DFT results

Co2Si (Fm-3m) | DFT (r2SCAN) | DOS within ~0.2 eV of E_F 1.248 states/eV per atom | avg. Fermi velocity v_F 3.174 10⁵ m/s | near-E_F spin polarization -55.15 % | max. atomic spin moment m_s 0.424 Bohr magnetons
Ni2In2Ge (P-3m1) | DFT (r2SCAN) | DOS within ~0.2 eV of E_F 0.348 states/eV per atom | orientationally averaged unscreened plasma frequency 4.953 eV | basal-plane Drude plasma energy ħω_p 5.638 eV | ħω_p,c 3.166 eV | orientationally averaged ρλ figure of merit 16.00 10⁻¹⁶ Ω m² | in-plane ρλ product 12.63 10⁻¹⁶ Ω m²
AgSn (#38) | DFT (r2SCAN) | DOS within ~0.2 eV of E_F 0.308 states/eV per atom
BaCuSn₃ (#107), +1% biaxial strain in the (100) plane | optB88-vdW | DOS within ~0.2 eV of E_F 0.296 states/eV per atom | strain-induced change in total energy 0.598 meV per atom | mean in-plane stress σ_∥ (positive = tensile) 0.466 GPa
ReNb2S2Se4 (P3m1) | mTASK | DOS within ~0.2 eV of E_F 0.480 states/eV per atom | near-E_F spin polarization 4.74 % | max. atomic spin moment m_s 2.492 Bohr magnetons
HfRu₂Ti (#123) | rSCAN | DOS within ~0.2 eV of E_F 0.223 states/eV per atom
In₂AlAs₃ (#8) | hybrid DFT (HSE06) | DOS within ~0.2 eV of E_F 0.294 states/eV per atom
TaV₂ (#139), on the lattice of ZrV2 | hybrid DFT (HSE06) | DOS within ~0.2 eV of E_F 1.187 states/eV per atom | avg. Fermi velocity v_F 3.757 10⁵ m/s
V₆AlGe (#200) | DFT (PBEsol) | DOS within ~0.2 eV of E_F 1.735 states/eV per atom | near-E_F spin polarization -2.10 % | max. atomic spin moment m_s 0.064 Bohr magnetons
RhAs (P63/mmc), on the lattice of RhSb | DFT (r2SCAN) | DOS within ~0.2 eV of E_F 0.691 states/eV per atom | avg. Fermi velocity v_F 5.600 10⁵ m/s
PdAl (P213), +2.25% shear strain between [110] and [001] | DFT (r2SCAN) | DOS within ~0.2 eV of E_F 0.254 states/eV per atom | strain-induced change in total energy 1.625 meV per atom | shear stress τ 1.621 GPa
Sc₂Ru₄ZnGa (#123) | hybrid DFT (HSE06) | DOS within ~0.2 eV of E_F 0.748 states/eV per atom